Simulation summary

compound, space group, case, theory, remark, ionization potential (IP) [eV]
monoclinic WMo2S3Se3, Cm, "sheet, layer count 1", PBE+D3(BJ), doubtful, 5.35